Simulation summary

According to rev-vdW-DF2 on r²SCAN+rVV10 geometries, one Mo atom on free-standing monolayer 1H-MoS2 with Re in place of one Mo (remark: the same calculation in r2SCAN+rVV10 missed its lab check) has an ETS (through-sheet penetration, free atom = 0) of -0.99 eV and a transition-state energy for passing through the sheet, relative to an adatom on the pristine sheet of 0.72 eV. According to r²SCAN+rVV10, Ru single atom on freestanding graphene with a one-hexagon pore whose 6 edge atoms are singly passivated by F (remark: this method missed its lab check; the highest hop lies on one face, not in the crossing) has an ETS (through-sheet penetration, free atom = 0) of -0.38 eV, an energy relative to bulk Ru at the transition state for passing through of 6.29 eV and a transition-state energy for passing through the sheet, relative to an adatom on the pristine sheet of 1.06 eV. According to HSE06+rVV10 on r²SCAN+rVV10 geometries, one W atom on free-standing monolayer 1H-MoS2 with O in place of both S atoms of one column (remark: the same calculation in r2SCAN+rVV10 missed its lab check) has an ETS (through-sheet penetration, free atom = 0) of -1.48 eV and a transition-state energy for passing through the sheet, relative to an adatom on the pristine sheet of 0.36 eV. At the rev-vdW-DF2 on r²SCAN+rVV10 geometries level, Au single atom on defective free-standing 1H-WS2 monolayer with one missing W atom (remark: the same calculation in r2SCAN+rVV10 missed its lab check; may not be converged) shows an ETS (through-sheet penetration, free atom = 0) of -3.00 eV and a transition-state energy for passing through the sheet, relative to an adatom on the pristine sheet of -2.18 eV. According to rev-vdW-DF2 on r²SCAN+rVV10 geometries, a single P atom on freestanding 1L h-BN with one V_B defect (remark: r2SCAN+rVV10 missed the one such barrier measured; partly strain, at r2SCAN+rVV10's lattice constant) has a relative energy ΔE at the permeation TS (vs. free atom) of -6.48 eV and an energy relative to an adatom on the pristine sheet (at the transition state for passing through) of -6.32 eV. At the RPBE on r²SCAN+rVV10 geometries level, one W atom adsorbed on 2% biaxially tensile-strained free-standing pristine monolayer h-BN (remark: the same calculation in r2SCAN+rVV10 missed its lab check; the top is a crossing of two electronic states) shows an ETS (through-sheet penetration, free atom = 0) of 4.07 eV. At the r²SCAN+rVV10 level, a single Ir adatom on freestanding graphene with a four-atom hole (one C and its three neighbours) passivated by one H per rim atom (6 rim atoms) (remark: this method missed its lab check) shows an ETS (through-sheet penetration, free atom = 0) of -1.69 eV, an energy relative to bulk Ir at the transition state for passing through of 5.89 eV and a transition-state energy for passing through the sheet, relative to an adatom on the pristine sheet of -0.50 eV. At the HSE06+rVV10 on r²SCAN+rVV10 geometries level, one zirconium atom on an unsupported 1H-MoS2 monolayer with two neighbouring columns of sulfur removed (remark: the same calculation in r2SCAN+rVV10 missed its lab check) shows an ETS (through-sheet penetration, free atom = 0) of -5.24 eV and a transition-state energy for passing through the sheet, relative to an adatom on the pristine sheet of -2.11 eV. At the RPBE on r²SCAN+rVV10 geometries level, one Zr atom on unsupported monolayer h-BN with a di-vacancy defect (remark: the same calculation in r2SCAN+rVV10 missed its lab check; an electronic state is unsure) shows an ETS (through-sheet penetration, free atom = 0) of -6.99 eV and a transition-state energy for passing through the sheet, relative to an adatom on the pristine sheet of -6.52 eV. According to HSE06+rVV10 on r²SCAN+rVV10 geometries, one Nb atom on free-standing monolayer 1H-WSe2 with one Se vacancy in the upper face (remark: the same calculation in r2SCAN+rVV10 missed its lab check; the top is a crossing of two electronic states) has an ETS (through-sheet penetration, free atom = 0) of -1.46 eV and a transition-state energy for passing through the sheet, relative to an adatom on the pristine sheet of 0.31 eV. At the rev-vdW-DF2 on r²SCAN+rVV10 geometries level, one W atom on free-standing graphene with a divacancy whose 4 rim atoms are alternately substituted by N and O (remark: the same calculation in r2SCAN+rVV10 missed its lab check) shows an ETS (through-sheet penetration, free atom = 0) of -3.48 eV and a transition-state energy for passing through the sheet, relative to an adatom on the pristine sheet of -2.80 eV. At the rev-vdW-DF2 on r²SCAN+rVV10 geometries level, one chromium atom on free-standing monolayer 1H-MoSe2 with a vacancy of one molybdenum and all its six selenium neighbours (remark: the same calculation in r2SCAN+rVV10 missed its lab check; the empty opening is metastable) shows an ETS (through-sheet penetration, free atom = 0) of -4.41 eV and a transition-state energy for passing through the sheet, relative to an adatom on the pristine sheet of -3.27 eV. According to rev-vdW-DF2 on r²SCAN+rVV10 geometries, one W atom on free-standing monolayer 1H-WS2 with a vacancy of one W and three of its S neighbours (cut from the upper face) (remark: the same calculation in r2SCAN+rVV10 missed its lab check; the top is a crossing of two electronic states) has an ETS (through-sheet penetration, free atom = 0) of -8.89 eV and a transition-state energy for passing through the sheet, relative to an adatom on the pristine sheet of -7.27 eV. At the HSE06+rVV10 on r²SCAN+rVV10 geometries level, one Mo atom on free-standing monolayer 1T-PtSe2 with two Se vacancies, one in each face and as close as they can be (remark: the same calculation in r2SCAN+rVV10 missed its lab check; may not be converged) shows an ETS (through-sheet penetration, free atom = 0) of -3.56 eV and a transition-state energy for passing through the sheet, relative to an adatom on the pristine sheet of -1.99 eV. According to RPBE-D3(0) on r²SCAN+rVV10 geometries, a single O atom on freestanding 1L h-BN with one V_N defect (the relaxed defect's two sides differ, and one is called the upper) (remark: r2SCAN+rVV10 missed the one such barrier measured; partly strain, at r2SCAN+rVV10's lattice constant) has a relative energy ΔE at the permeation TS (vs. free atom) of -8.38 eV, an energy relative to ½ O2 (at the transition state for passing through) of -5.50 eV and an energy relative to an adatom on the pristine sheet (at the transition state for passing through) of -6.78 eV. According to rev-vdW-DF2 on r²SCAN+rVV10 geometries, a single Rh adatom on suspended single-layer 1H-MoS2 in which one vertical S pair is replaced by O (remark: the same calculation in r2SCAN+rVV10 missed its lab check) has an ETS (through-sheet penetration, free atom = 0) of 0.20 eV and a transition-state energy for passing through the sheet, relative to an adatom on the pristine sheet of 3.49 eV. According to RPBE on r²SCAN+rVV10 geometries, one Cu atom on free-standing monolayer 1H-MoS2 with one S vacancy in the upper face, at 4% biaxial tension (remark: the same calculation in r2SCAN+rVV10 missed its lab check; the top is a crossing of two electronic states) has an ETS (through-sheet penetration, free atom = 0) of 0.48 eV and a transition-state energy for passing through the sheet, relative to an adatom on the pristine sheet of 1.58 eV. At the RPBE-D3(0) on r²SCAN+rVV10 geometries level, one C atom on free-standing monolayer h-BN with a divacancy (remark: r2SCAN+rVV10 missed the one such barrier measured; the top is a crossing of two spin states, not a saddle; partly strain, at r2SCAN+rVV10's lattice constant) shows a relative energy ΔE at the permeation TS (vs. free atom) of -7.95 eV. According to r²SCAN+rVV10, one Cl atom on free-standing pristine hexagonal bilayer SiO2 (remark: not checked against measurements; roughly relaxed, and needn't be a minimum or a saddle) has an energy relative to the free atom (held at the neck of the widest channel) of 0.31 eV. According to rev-vdW-DF2 on r²SCAN+rVV10 geometries, Li single atom + V_Se(top) in free-standing 1T-HfSe2 monolayer (remark: the same calculation in r2SCAN+rVV10 missed its lab check; may not be converged) has an ETS (through-sheet penetration, free atom = 0) of -0.85 eV and a transition-state energy for passing through the sheet, relative to an adatom on the pristine sheet of 1.82 eV. According to HSE06+rVV10 on r²SCAN+rVV10 geometries, Au (single atom) / free-standing pristine 1L GaSe (remark: the same calculation in r2SCAN+rVV10 missed its lab check; may not be converged) has an ETS (through-sheet penetration, free atom = 0) of 0.12 eV. At the RPBE on r²SCAN+rVV10 geometries level, Sc single atom + V_Se(top) in free-standing 1T-PtSe2 monolayer (remark: the same calculation in r2SCAN+rVV10 missed its lab check) shows an ETS (through-sheet penetration, free atom = 0) of -4.09 eV and a transition-state energy for passing through the sheet, relative to an adatom on the pristine sheet of -0.54 eV. At the RPBE on r²SCAN+rVV10 geometries level, a single Sb adatom on freestanding graphene with a six-atom vacancy where one complete ring is removed (remark: the same calculation in r2SCAN+rVV10 missed its lab check; the saddle is unconfirmed) shows an ETS (through-sheet penetration, free atom = 0) of -5.20 eV and a transition-state energy for passing through the sheet, relative to an adatom on the pristine sheet of -5.29 eV. According to RPBE on r²SCAN+rVV10 geometries, one Ni atom on a free-standing pristine PtS2 monolayer with the octahedral 1T structure (remark: the same calculation in r2SCAN+rVV10 missed its lab check; may not be converged) has an ETS (through-sheet penetration, free atom = 0) of 0.02 eV. At the rev-vdW-DF2 on r²SCAN+rVV10 geometries level, one Ni atom on free-standing monolayer graphene with a single C vacancy at 6% biaxial stretching (remark: the same calculation in r2SCAN+rVV10 missed its lab check; the saddle is unconfirmed) shows an ETS (through-sheet penetration, free atom = 0) of -6.98 eV and a transition-state energy for passing through the sheet, relative to an adatom on the pristine sheet of -4.82 eV. According to rev-vdW-DF2 on r²SCAN+rVV10 geometries, a single Ni adatom on suspended single-layer 1H-MoS2 in which one vertical S pair is replaced by O (remark: the same calculation in r2SCAN+rVV10 missed its lab check) has an ETS (through-sheet penetration, free atom = 0) of 0.63 eV and a transition-state energy for passing through the sheet, relative to an adatom on the pristine sheet of 4.05 eV. According to RPBE-D3(0) on r²SCAN+rVV10 geometries, freestanding single-vacancy graphene (one C removed) with one H atom on it (remark: r2SCAN+rVV10 missed the one such barrier measured; partly strain, at r2SCAN+rVV10's lattice constant) has a relative energy ΔE at the permeation TS (vs. free atom) of -3.61 eV, an energy relative to ½ H2 (at the transition state for passing through) of -1.33 eV and an energy relative to an adatom on the pristine sheet (at the transition state for passing through) of -2.78 eV. According to rev-vdW-DF2 on r²SCAN+rVV10 geometries, Rh single atom on freestanding graphene with a one-hexagon pore whose 6 edge atoms are singly passivated by F (remark: the same calculation in r2SCAN+rVV10 missed its lab check) has an ETS (through-sheet penetration, free atom = 0) of -0.62 eV and a transition-state energy for passing through the sheet, relative to an adatom on the pristine sheet of 1.15 eV. According to r²SCAN+rVV10, one Ti atom on free-standing single-layer 1H-MoS2 with 2 S vacancies at nearest separation across the two faces, at +6% (tensile) biaxial strain (remark: this method missed its lab check; the saddle is unconfirmed) has an ETS (through-sheet penetration, free atom = 0) of -4.68 eV, an energy relative to bulk Ti at the transition state for passing through of 0.19 eV and a transition-state energy for passing through the sheet, relative to an adatom on the pristine sheet of -1.25 eV. According to HSE06+rVV10 on r²SCAN+rVV10 geometries, single Li atom on freestanding 1T-PtSe2 monolayer with two Se vacancies at nearest sites on opposite faces (remark: the same calculation in r2SCAN+rVV10 missed its lab check; may not be converged) has an ETS (through-sheet penetration, free atom = 0) of -2.17 eV and a transition-state energy for passing through the sheet, relative to an adatom on the pristine sheet of -0.17 eV. At the r²SCAN+rVV10 level, one Ta atom on free-standing monolayer 1T-ZrS2 with two S vacancies, one in each face and as close as they can be (remark: this method missed its lab check; includes a lasting relaxation of the sheet; the empty opening is metastable) shows an ETS (through-sheet penetration, free atom = 0) of -4.88 eV, an energy relative to bulk Ta at the transition state for passing through of 3.43 eV and a transition-state energy for passing through the sheet, relative to an adatom on the pristine sheet of 0.91 eV. At the r²SCAN+rVV10 level, one Li atom on a free-standing pristine HfS2 monolayer with the octahedral 1T structure (remark: this method missed its lab check; may not be converged) shows an ETS (through-sheet penetration, free atom = 0) of 1.16 eV and an energy relative to bulk Li at the transition state for passing through of 2.78 eV.